compound & space group & system & functional & result \\
\hline
Sc$_{9}$Al$_{3}$SO$_{2}$ & No. 164 & - & GGA-PBEsol & stiffness matrix element C33 170.2 GPa; stiffness matrix element C44 70.16 GPa; Hill-averaged Poisson ratio 0.243; longitudinal acoustic velocity (polycrystalline average) 7.311 km/s; transverse sound velocity v$_{t}$ of the polycrystalline aggregate 4.258 km/s; θ$_{D}$^el 538.9 K \\
Lu$_{4}$FeMg$_{3}$ & No. 123 & fixed Lu$_{4}$FeZn$_{3}$ cell & GGA-PBEsol & stiffness matrix element C33 108.3 GPa; stiffness matrix element C44 60.43 GPa; Hill-averaged Poisson ratio 0.320; longitudinal acoustic velocity (polycrystalline average) 4.077 km/s; transverse sound velocity v$_{t}$ of the polycrystalline aggregate 2.098 km/s; θ$_{D}$^el 261.3 K \\
ζ-V$_{4}$C$_{3}$ & - & - & r²SCAN & stiffness matrix element C33 518.8 GPa; stiffness matrix element C44 131.5 GPa; Hill-averaged Poisson ratio 0.242; longitudinal acoustic velocity (polycrystalline average) 9.217 km/s; transverse sound velocity v$_{t}$ of the polycrystalline aggregate 5.375 km/s; θ$_{D}$^el 831.8 K \\
La$_{3}$CuN$_{3}$ & No. 123 & - & vdW-DF2 & stiffness matrix element C33 212.0 GPa; stiffness matrix element C44 41.82 GPa; Hill-averaged Poisson ratio 0.278; longitudinal acoustic velocity (polycrystalline average) 5.128 km/s; transverse sound velocity v$_{t}$ of the polycrystalline aggregate 2.845 km/s; θ$_{D}$^el 353.3 K \\
Ir$_{7}$Pd$_{2}$ & No. 189 & fixed Ni$_{7}$Pd$_{2}$ cell & GGA-PBEsol & stiffness matrix element C33 1389 GPa; stiffness matrix element C44 165.1 GPa; Hill-averaged Poisson ratio 0.372; longitudinal acoustic velocity (polycrystalline average) 6.848 km/s; transverse sound velocity v$_{t}$ of the polycrystalline aggregate 3.095 km/s; θ$_{D}$^el 458.7 K \\
Pd$_{7}$Cu & No. 139 & - & GGA-PBEsol & stiffness matrix element C33 248.0 GPa; stiffness matrix element C44 85.26 GPa; Hill-averaged Poisson ratio 0.364; longitudinal acoustic velocity (polycrystalline average) 4.872 km/s; transverse sound velocity v$_{t}$ of the polycrystalline aggregate 2.254 km/s; θ$_{D}$^el 312.3 K \\
Mo$_{2}$Sb$_{3}$ & No. 167 & - & GGA-PBEsol & stiffness matrix element C33 140.6 GPa; stiffness matrix element C44 93.74 GPa; Hill-averaged Poisson ratio 0.407 \\
In$_{2}$ZrC & No. 194 & - & BEEF-vdW & stiffness matrix element C33 166.1 GPa; stiffness matrix element C44 25.52 GPa; Hill-averaged Poisson ratio 0.332; longitudinal acoustic velocity (polycrystalline average) 4.287 km/s; transverse sound velocity v$_{t}$ of the polycrystalline aggregate 2.150 km/s; θ$_{D}$^el 267.9 K \\
Ta$_{3}$TiC$_{2}$Ge$_{2}$ & No. 156 & - & GGA-PBEsol & stiffness matrix element C33 305.7 GPa; stiffness matrix element C44 169.7 GPa; Hill-averaged Poisson ratio 0.298; longitudinal acoustic velocity (polycrystalline average) 5.409 km/s; transverse sound velocity v$_{t}$ of the polycrystalline aggregate 2.904 km/s; θ$_{D}$^el 403.4 K \\
Li2PdBr6 & R-3 & - & LDA & stiffness matrix element C33 27.96 GPa; stiffness matrix element C44 9.22 GPa; Hill-averaged Poisson ratio 0.285 \\
O1-nickel dioxide & - & - & rVV10 & stiffness matrix element C33 49.70 GPa; stiffness matrix element C44 11.95 GPa; Hill-averaged Poisson ratio 0.255 \\
Ni$_{3}$AuIn$_{2}$ & No. 191 & - & GGA-PBEsol & stiffness matrix element C33 221.9 GPa; stiffness matrix element C44 39.33 GPa; Hill-averaged Poisson ratio 0.338; longitudinal acoustic velocity (polycrystalline average) 4.338 km/s; transverse sound velocity v$_{t}$ of the polycrystalline aggregate 2.144 km/s; θ$_{D}$^el 281.9 K \\
NbWS2Se2 & P-3m1 & - & r²SCAN+D3(BJ) & stiffness matrix element C33 61.35 GPa; stiffness matrix element C44 12.68 GPa; Hill-averaged Poisson ratio 0.247 \\
Ta$_{4}$BC & No. 127 & - & GGA-PBEsol & stiffness matrix element C33 454.1 GPa; stiffness matrix element C44 155.8 GPa; Hill-averaged Poisson ratio 0.240; longitudinal acoustic velocity (polycrystalline average) 5.640 km/s; transverse sound velocity v$_{t}$ of the polycrystalline aggregate 3.300 km/s; θ$_{D}$^el 462.9 K \\
CdSnCl6 & P312 & - & PBEsol+D3 & stiffness matrix element C33 67.33 GPa; stiffness matrix element C44 18.21 GPa; Hill-averaged Poisson ratio 0.324; longitudinal acoustic velocity (polycrystalline average) 4.106 km/s; transverse sound velocity v$_{t}$ of the polycrystalline aggregate 2.097 km/s; θ$_{D}$^el 244.3 K \\
Ru$_{2}$Ge & No. 189 & - & GGA-PBEsol & stiffness matrix element C33 358.7 GPa; stiffness matrix element C44 120.0 GPa; Hill-averaged Poisson ratio 0.345; longitudinal acoustic velocity (polycrystalline average) 5.798 km/s; transverse sound velocity v$_{t}$ of the polycrystalline aggregate 2.818 km/s; θ$_{D}$^el 390.4 K \\
NbWMoSe$_{6}$ & No. 156 & - & r²SCAN+rVV10 & stiffness matrix element C33 46.49 GPa; stiffness matrix element C44 15.07 GPa; Hill-averaged Poisson ratio 0.231 \\
ZrNbC$_{2}$ & No. 164 & - & HSEsol & stiffness matrix element C33 555.2 GPa; stiffness matrix element C44 240.0 GPa; Hill-averaged Poisson ratio 0.198; longitudinal acoustic velocity (polycrystalline average) 8.941 km/s; transverse sound velocity v$_{t}$ of the polycrystalline aggregate 5.487 km/s; θ$_{D}$^el 793.5 K \\
AuGaS2 & P42/m & - & r²SCAN & stiffness matrix element C33 64.96 GPa; stiffness matrix element C44 5.46 GPa; Hill-averaged Poisson ratio 0.233; longitudinal acoustic velocity (polycrystalline average) 1.873 km/s; transverse sound velocity v$_{t}$ of the polycrystalline aggregate 1.105 km/s; θ$_{D}$^el 119.2 K \\
Li$_{2}$SnBr$_{6}$ & No. 162 & - & vdW-DF & stiffness matrix element C33 17.34 GPa; stiffness matrix element C44 2.22 GPa; Hill-averaged Poisson ratio 0.290 \\
CsAuO & No. 139 & - & GGA-PBEsol & stiffness matrix element C33 49.61 GPa; stiffness matrix element C44 5.46 GPa; Hill-averaged Poisson ratio 0.333; longitudinal acoustic velocity (polycrystalline average) 2.316 km/s; transverse sound velocity v$_{t}$ of the polycrystalline aggregate 1.160 km/s; θ$_{D}$^el 130.7 K \\
SrAgGa$_{3}$ & No. 107 & - & GGA-PBEsol & stiffness matrix element C33 96.73 GPa; stiffness matrix element C44 29.10 GPa; Hill-averaged Poisson ratio 0.301; longitudinal acoustic velocity (polycrystalline average) 3.889 km/s; transverse sound velocity v$_{t}$ of the polycrystalline aggregate 2.074 km/s; θ$_{D}$^el 249.6 K \\
delafossite copper scandium oxide & No. 166 & - & B3LYP & stiffness matrix element C33 368.8 GPa; stiffness matrix element C44 23.81 GPa; Hill-averaged Poisson ratio 0.335; longitudinal acoustic velocity (polycrystalline average) 6.843 km/s; transverse sound velocity v$_{t}$ of the polycrystalline aggregate 3.405 km/s; θ$_{D}$^el 482.5 K \\
Ba2AuNiSb2 & P-6m2 & - & HSE06 & stiffness matrix element C33 72.47 GPa; stiffness matrix element C44 24.92 GPa; Hill-averaged Poisson ratio 0.304; longitudinal acoustic velocity (polycrystalline average) 3.402 km/s; transverse sound velocity v$_{t}$ of the polycrystalline aggregate 1.806 km/s; θ$_{D}$^el 193.6 K \\
ZrNbSi$_{2}$Bi$_{2}$ & No. 99 & - & GGA-PBEsol & stiffness matrix element C33 182.1 GPa; stiffness matrix element C44 100.7 GPa; Hill-averaged Poisson ratio 0.211; longitudinal acoustic velocity (polycrystalline average) 4.966 km/s; transverse sound velocity v$_{t}$ of the polycrystalline aggregate 3.004 km/s; θ$_{D}$^el 364.1 K \\
MgZrPd & No. 189 & - & r²SCAN & stiffness matrix element C33 116.6 GPa; stiffness matrix element C44 45.30 GPa; Hill-averaged Poisson ratio 0.388; longitudinal acoustic velocity (polycrystalline average) 4.713 km/s; transverse sound velocity v$_{t}$ of the polycrystalline aggregate 2.018 km/s; θ$_{D}$^el 254.6 K \\
Sr$_{4}$Zn & No. 139 & - & HSE06 & stiffness matrix element C33 26.86 GPa; stiffness matrix element C44 9.44 GPa; Hill-averaged Poisson ratio 0.223; longitudinal acoustic velocity (polycrystalline average) 3.049 km/s; transverse sound velocity v$_{t}$ of the polycrystalline aggregate 1.821 km/s; θ$_{D}$^el 167.5 K \\
Hf$_{2}$TaWS$_{8}$ & No. 156 & - & rVV10 & stiffness matrix element C33 49.88 GPa; stiffness matrix element C44 13.49 GPa; Hill-averaged Poisson ratio 0.230 \\
V8Pt & I4/mmm & - & GGA-PBEsol & stiffness matrix element C33 302.8 GPa; stiffness matrix element C44 63.11 GPa; Hill-averaged Poisson ratio 0.347; longitudinal acoustic velocity (polycrystalline average) 6.086 km/s; transverse sound velocity v$_{t}$ of the polycrystalline aggregate 2.946 km/s; θ$_{D}$^el 418.2 K \\
Ta4Pt5Pd & P4/mmm & - & GGA-PBEsol & stiffness matrix element C33 426.4 GPa; stiffness matrix element C44 144.6 GPa; Hill-averaged Poisson ratio 0.307; longitudinal acoustic velocity (polycrystalline average) 4.653 km/s; transverse sound velocity v$_{t}$ of the polycrystalline aggregate 2.454 km/s; θ$_{D}$^el 326.2 K \\
Ir4Zn3Si & I4/mmm & - & HSE06 & stiffness matrix element C33 364.7 GPa; stiffness matrix element C44 119.2 GPa; Hill-averaged Poisson ratio 0.299; longitudinal acoustic velocity (polycrystalline average) 5.080 km/s; transverse sound velocity v$_{t}$ of the polycrystalline aggregate 2.720 km/s; θ$_{D}$^el 382.1 K \\
C$_{4}$Cl$_{3}$CoO$_{4}$Pb & No. 146 & - & rVV10 & stiffness matrix element C33 25.81 GPa; stiffness matrix element C44 4.40 GPa; Hill-averaged Poisson ratio 0.313 \\